When Bi2SSeTe (P2/m) is calculated with DFT (LDA) (remark: doubtful: it includes the strain energy of another functional's geometry), the energy per atom referenced to the R3m-ordered phase with 100% unlike pairs is 2.561 meV atom⁻¹.